ZnAl3 in P-6m2; r²SCAN; formation energy per atom: 0.06 eV per atom
Rb₂LiBi in Cmcm; GGA-PBEsol; bulk modulus K: 13 GPa
In₂Ga₃Al₂As₇ in R3m; PET-MAD-S 1.6 (machine-learned potential) (remark: without LO-TO splitting); top zone-centre optical mode: 375 cm^-1
Sc₂GaN₃ in P3m1; GGA-PBEsol; theoretical direct gap E_g,dir: 2.466 eV
PdAu2Sn4 in R-3m, +3% uniaxial strain along [0001], other dimensions held; optB88-vdW; theoretical E_gap: 0.00 eV
PbLaNaSeTe₂ in Cmcm; GGA-PBEsol; electron effective mass: 0.36 m_0
MgZn₂Te₃ in P3m1; M06-HF; theoretical direct gap E_g,dir: 7.369 eV
AgInTe2 in I-42d, +2.25% uniaxial strain along [110], other dimensions held; GGA-PBEsol (remark: doubtful: the gap is so narrow that the bands may be crossed or inverted); theoretical E_gap: 0.07 eV [experimental value: unstrained AgInTe2 (I-42d): band gap 0.95 eV (300 K, thermal gap)]
Sr2LuBiO6 in Fm-3m; GGA-PBEsol; frequency of the highest optical mode at Γ in the computed cell: 747.5 cm^-1
MgLaPd₂ in P4/mmm; GGA-PBEsol; V/N: 19.6 Å3/atom
ScTaN₂O in Pmc2₁, fixed YTaN₂O cell; HSE; theoretical direct gap E_g,dir: 2.801 eV
CuZn₂GaTe₄ in I4̄2m, +1.6% biaxial strain parallel to (100); AM05; V/N: 28.0 Å3/atom
ordered HfTa₀.₅Nb₂.₅S₆ in P1; TPSS; theoretical E_gap: 0.52 eV
V₅Cu in Cmmm; optB88-vdW; V/N: 13.2 Å3/atom
KHg2InSe4 in I222, +1.5% shear strain between [100] and [010]; LDA; theoretical E_gap: 1.16 eV
Ba₃As₆N₈O₆ in P3̄; HSE; frequency of the highest optical mode at Γ in the computed cell: 1002 cm^-1
BaSr₂BPO₃ in P6₃mc; HISS; theoretical E_gap: 3.40 eV
Be₃ZnSe₄ in P4̄3m, at 7.5 gigapascals; DD-RSH-CAM; theoretical direct gap E_g,dir: 3.827 eV
Ta₂ZrSi₂C₅ in P3m1; HSE; V/N: 13.0 Å3/atom
HfZrVN₃ in P3m1; HSEsol (remark: not the ground state; doubtful); electronic DOS in a window of about ±0.2 eV centered on the Fermi energy: 0.400 states/eV per atom
Hf₂SnS₂Se₄ in P3m1, -1% [112̄0] uniaxial strain; r2SCAN+D3(BJ); elastic strain energy: 0.953 meV atom⁻¹; tension-positive uniaxial stress: -1.254 GPa
Ti₂W₂CN in Imm2; GGA-PBEsol (remark: without LO-TO splitting); top zone-centre optical mode: 710 cm^-1
W4S3Se5 in P3m1, +1.2% biaxial strain in the (0001) plane; HSE06+D3(BJ); theoretical direct gap E_g,dir: 0.958 eV
SrCa₂O₃ in Immm; r2SCAN+D4; m_h* (harmonic average over directions): 1.241 m_0
Y₃Ru₂Pt in P4/mmm; r²SCAN; V/N: 20.0 Å3/atom
In4GaP2Sb3 in R3m, -2% biaxial strain in the (0001) plane; GGA-PBEsol; V/N: 28.7 Å3/atom
Hf₃SSe₂Te₃ in P3m1, -4.5% biaxial strain parallel to (0001); r2SCAN+D3(BJ); electronic DOS in a window of about ±0.2 eV centered on the Fermi energy: 0.245 states/eV per atom; elastic strain energy: 42.85 meV atom⁻¹; mean in-plane stress (negative in compression): -6.190 GPa
CaCdAl8O14 in C2; r2SCAN+D4; frequency of the highest optical mode at Γ in the computed cell: 939.4 cm^-1; CaAl₄O₇–CdAl₄O₇ mixing energy (C2/c endmembers as reference): 1.945 meV atom⁻¹
IrPtNi2Ge2 in P4mm; r²SCAN; bulk resistivity at room temperature: 35.6 uOhm cm
AlBAs₂ in R3m; CHGNet 0.3.0 (machine-learned potential); V/N: 18.1 Å3/atom
ordered Al₁.₅Ga₀.₅CO in Fmm2; RPA@r2SCAN; formation energy per atom: -1.32 eV per atom
TiSn₂Te₆ in P3̄1m; r2SCAN+D3(BJ); minimum optical phonon frequency ω_min at the Γ point (imaginary modes negative): 31.63 cm^-1